{"formula": "MnI2", "sg": "C2/m", "case": "+2.4% uniaxial strain along [010]", "xc": "LDA", "remark": "doubtful", "hole effective mass (harmonic mean over directions) [m_0]": 0.674}
{"formula": "tetragonal ordered Ge0.5Si2.5N4", "sg": "#82", "case": "biaxially strained by +2% in the (110) plane", "xc": "GLLB-SC", "remark": "doubtful", "hole effective mass (harmonic mean over directions) [m_0]": 1.481}
{"formula": "monoclinic ordered Sn0.5Si0.5O2", "sg": "#5", "case": "biaxially strained by -2% in the (001) plane", "xc": "PBE", "remark": "doubtful", "hole effective mass (harmonic mean over directions) [m_0]": 6.748}
{"formula": "orthorhombic Be3ZnO4", "sg": "#38", "case": "+3.6% shear deformation between [001] and [010]", "xc": "PBEsol", "hole effective mass (harmonic mean over directions) [m_0]": 1.325, "elastic strain energy [meV per atom]": 1.731, "σ_shear [GPa]": 1.831}
{"formula": "orthorhombic MgMn2O4", "sg": "#70", "xc": "PBE", "hole effective mass (harmonic mean over directions) [m_0]": 3.522, "largest atomic spin magnetic moment [μB]": 3.536}
{"formula": "tetragonal Li4SrSe2Br2", "sg": "#123", "case": "-0.75% uniaxial strain parallel to [110]", "xc": "PBE", "hole effective mass (harmonic mean over directions) [m_0]": 0.862, "elastic strain energy [meV per atom]": 0.208, "tension-positive uniaxial stress [GPa]": -0.303}
{"formula": "ZrSi3O8", "sg": "Fmm2", "case": "-1.5% biaxial strain in the (100) plane", "xc": "PBEsol", "remark": "doubtful", "hole effective mass (harmonic mean over directions) [m_0]": 2.098}
{"formula": "rhombohedral Al4TeSe2S", "sg": "#160", "xc": "r²SCAN+D4", "hole effective mass (harmonic mean over directions) [m_0]": 0.318}
{"formula": "SnO2", "sg": "I4/m", "case": "+1.6% uniaxial strain along [001]", "xc": "vdW-DF-cx", "remark": "doubtful", "hole effective mass (harmonic mean over directions) [m_0]": 7.369}
{"formula": "tetragonal CsY2CAs", "sg": "#99", "xc": "PBE", "remark": "doubtful", "hole effective mass (harmonic mean over directions) [m_0]": 0.665}
{"formula": "orthorhombic AlBP2", "sg": "#25", "xc": "LDA", "hole effective mass (harmonic mean over directions) [m_0]": 0.480}
{"formula": "trigonal Hf2ZrS5Se", "sg": "#156", "xc": "PBE+D3(BJ)", "hole effective mass (harmonic mean over directions) [m_0]": 0.306}